{"formula": "H3CO–Si(O)–S–Si–H surface dimer", "xc": "VASP (PBE, initial state)", "Si 2p CLS (right atom) [eV]": 0.26}
{"formula": "F-Si(O)-S-Si-OH surface dimer", "xc": "VASP (PBE, initial state)", "Si 2p CLS (right atom) [eV]": 0.69}
{"formula": "surface made up of H2N–Si–CH2–Si–Cl dimers", "xc": "Quantum ESPRESSO (PBE, equivalent core)", "Si 2p CLS (right atom) [eV]": 0.85}
{"formula": "Br–Si–NH–Si–F dimer under +2% strain", "xc": "r2SCAN ΔSCF with a full core hole", "Si 2p CLS (right atom) [eV]": 1.42}
{"formula": "surface with F–Si(O)–CH2–Si–F dimers under +2% applied strain", "xc": "r2SCAN ΔSCF with a full core hole", "Si 2p CLS (right atom) [eV]": 1.27}
{"formula": "Si(O)(O)–Si dimer terminated by Cl (left) and OH (right) and strained by +0.5%", "xc": "VASP (PBE, initial state)", "Si 2p CLS (right atom) [eV]": 0.46}
{"formula": "H3C–Si–Si(NH)–CH3 surface dimer", "xc": "VASP (PBE, initial state)", "Si 2p CLS (right atom) [eV]": 0.21}
{"formula": "F–Si–Si(O)(O)–F dimers at −0.5% strain", "xc": "Quantum ESPRESSO (PBE, equivalent core)", "Si 2p CLS (right atom) [eV]": 3.14}
{"formula": "HO–Si–Si–H dimer with O inserted into the dimer bond", "xc": "Quantum ESPRESSO (PBE, equivalent core)", "Si 2p CLS (right atom) [eV]": 1.23}
{"formula": "Si–Si(O)(O) dimer terminated by H (left) and F (right) at −1.5% strain", "xc": "Quantum ESPRESSO (PBE, equivalent core)", "Si 2p CLS (right atom) [eV]": 3.36}
{"formula": "F–Si–Si–Br dimers at −1.5% strain", "xc": "r2SCAN ΔSCF with a full core hole", "Si 2p CLS (right atom) [eV]": 0.68}
{"formula": "F–Si–CH2–Si–Cl dimer under −2% strain", "xc": "r2SCAN ΔSCF with a full core hole", "Si 2p CLS (right atom) [eV]": 1.05}
{"formula": "surface made up of H3C–Si–NH–Si–F dimers", "xc": "VASP (PBE, half hole)", "Si 2p CLS (right atom) [eV]": 1.59}
{"formula": "F–Si–Si–Cl surface dimer", "xc": "VASP (PBE, half hole)", "Si 2p CLS (right atom) [eV]": 0.75}
{"formula": "H–Si–S–Si–CH3 dimer configuration under +1% strain", "xc": "Quantum ESPRESSO (PBE, equivalent core)", "Si 2p CLS (right atom) [eV]": 0.84}
{"formula": "H2N-Si-Si-CN dimer structure (ε = +1.5%)", "xc": "VASP (PBE, half hole)", "Si 2p CLS (right atom) [eV]": 0.60}
{"formula": "sulfur-bridged silicon dimer terminated by HCC– (left) and –Cl (right) at a strain of −1%", "xc": "VASP (PBE, initial state)", "Si 2p CLS (right atom) [eV]": 0.73}
{"formula": "NC–Si–Si(NH)–CH3 dimer structure (applied strain: −2%)", "xc": "VASP (PBE, half hole)", "Si 2p CLS (right atom) [eV]": 0.57}
{"formula": "F–Si(O)–O–Si–NH2 dimers at +2% strain", "xc": "r2SCAN ΔSCF with a full core hole", "Si 2p CLS (right atom) [eV]": 1.30}
{"formula": "Cl–Si–Si–Br surface dimer", "xc": "Quantum ESPRESSO (PBE, equivalent core)", "Si 2p CLS (right atom) [eV]": 0.58}
{"formula": "NC–Si–CH2–Si–NH2 dimers at −2% strain", "xc": "r2SCAN ΔSCF with a full core hole", "Si 2p CLS (right atom) [eV]": 0.57}
{"formula": "HO–Si–O–Si(NH)–OH surface dimer under −1% strain", "xc": "Quantum ESPRESSO (PBE, equivalent core)", "Si 2p CLS (right atom) [eV]": 2.13}
{"formula": "NC–Si–Si–H dimer with S inserted into the dimer bond", "xc": "VASP (PBE, half hole)", "Si 2p CLS (right atom) [eV]": 0.40}
{"formula": "NC–Si(O)(O)–S–Si–H surface dimer under +0.5% strain", "xc": "r2SCAN ΔSCF with a full core hole", "Si 2p CLS (right atom) [eV]": 0.74}